Computed values

Compound, Space group, Case, Method, Remark, Result
AuNb8(1 0 1) slab, I4/mmm, film thickness 9.5 Å, HSE06 hybrid DFT, -, N(E) within ~0.2 eV of EF 0.802 states/eV per atom
Cd2RaSb2, P-3m1, -, DFT (PBEsol), -, N(E) within ~0.2 eV of EF 0.047 states/eV per atom; Hill-averaged shear modulus GH 14.15 GPa; isotropic Young's modulus in the Voigt–Reuss–Hill (VRH) scheme 38.03 GPa; C11 73.74 GPa; C12 26.13 GPa; C13 24.94 GPa
Ga3RhIr2Mg3, P-62m, -, r2SCAN meta-GGA, doubtful, N(E) within ~0.2 eV of EF 0.352 states/eV per atom
SnSc2N(11-20) slab, P6_3/mmc, film thickness 8.2 Å, r²SCAN+SOC, -, N(E) within ~0.2 eV of EF 0.560 states/eV per atom
RuPdSrGe2(1 0 0) slab, I-4m2, film thickness 4.2 Å, LDA (VWN), doubtful, N(E) within ~0.2 eV of EF 0.619 states/eV per atom
SrBa, P-3m1, -, HSE06 hybrid DFT, -, N(E) within ~0.2 eV of EF 1.273 states/eV per atom; ⟨vF⟩ 2.486 10⁵ m/s
AlZn3(11-20) slab, R-3m, film thickness 5.6 Å, DFT (PBEsol), -, N(E) within ~0.2 eV of EF 0.345 states/eV per atom
Nb2Ti2C3N(11-20) slab, R-3m, film thickness 7.7 Å, HSE06 hybrid DFT, -, N(E) within ~0.2 eV of EF 0.246 states/eV per atom
PdCo2La6(11-20) slab, P-31m, film thickness 10.4 Å, r²SCAN+rVV10, -, N(E) within ~0.2 eV of EF 0.969 states/eV per atom
Ga3Pd2Ca3Ge(10-10) slab, P-62m, film thickness 12.6 Å, r2SCAN meta-GGA, -, N(E) within ~0.2 eV of EF 0.376 states/eV per atom
Ca2Ag, P-62m, "(10-10) surface, 21.2 Å film", GAM, doubtful, N(E) within ~0.2 eV of EF 0.831 states/eV per atom
VTi2N3(0 1 0) slab, P2_1/m, film thickness 4.4 Å, DFT (PBEsol), -, N(E) within ~0.2 eV of EF 0.660 states/eV per atom